Compound & Symmetry & Case & Method & Remark & 0 K emission peak width (FWHM) for capture of a VBM hole by the -4 charge state [eV] \\
\hline
monoclinic HfO2 & P21/c & Tc on Hf's site, net spin 0 μB at charge -3 and 1 μB at charge -4, in a metastable form at charge -3 & DD-r²SCAN & one charge is never the lowest (negative U); a lower electronic state was found; the host also self-traps holes; such values missed their lab check & 0.48 \\